We ran HISS on Ba3Pb2S8Sr (space group #5) (with the lattice vectors of Ba3SrSn2S8) and found that its calculated band gap is 3.17 eV.

We ran PBEsol on FeSi-type AlPt (-1.6% isotropic strain within the (111) plane) (remark: without LO-TO splitting) and found that its highest zone-center phonon frequency is 360 cm⁻¹.

Experiment gives unstrained SZn (2H, P63mc) a band gap of 3.91 eV (2 K, gap at Gamma). When wurtzite SZn (space group #186) (shear strain of +3% between the [0001] and [11-20] directions) is calculated with r²SCAN, the calculated band gap is 2.75 eV.

When SnSi7 (space group R3) (+3% biaxial strain in the (0001) plane) is calculated with GFN1-xTB (tight binding), the volume is 21.4 Å³ per atom.